Simulation summary

| Compound | Space group | Case | Theory | Result |
|---|---|---|---|---|
| Au6P3Te2Se | #8 | - | PBEsol | min. optical phonon freq. at Γ (imag. as negative) 44.96 cm⁻¹ |
| TiAu2 | I4/mmm | - | WC | net spin moment 0.10 μ_B/atom |
| TaIrCu4 | #216 | - | r²SCAN | mean atomic volume 12.6 A^3/atom |
| SrRuCoAs2 | #119 | - | BEEF-vdW | mean atomic volume 19.6 A^3/atom |
| NH4At | #44 | - | PBEsol | min. optical phonon freq. at Γ (imag. as negative) -83.94 cm⁻¹; mean high-frequency relative permittivity 3.292; mean long-wavelength refractive index 1.814 |
| rock-salt cadmium selenide | - | (110) plane strained biaxially by -2.4% | PBEsol+SOC | electronic DOS in a window of about ±0.2 eV centered on the Fermi energy 0.290 states/eV per atom; mean Fermi velocity ⟨v_F⟩ 4.080 10⁵ m/s |
| ordered AgZnAl0.5Ga0.5Te3 | #1 | - | r²SCAN | maximum zone-centre vibrational frequency of the computational cell 324.2 cm⁻¹; mixing enthalpy with respect to Cm AgZnGaTe3 and Cm AgZnAlTe3 0.229 meV atom⁻¹ |
| ordered Na3GaAs1.5P0.5 | #8 | - | AM05 | hole effective mass (harmonic mean over directions) 0.823 m₀ |